| Compound | Symmetry | Functional | Result |
|---|---|---|---|
| Ba2MgIn2As4 | C2/m | r2SCAN+rVV10 | C46 7.8 GPa |
| MoNF₃ | P1̄, #2 | r2SCAN+rVV10 | C45 1.5 GPa; C46 -2.6 GPa; C56 -1.9 GPa |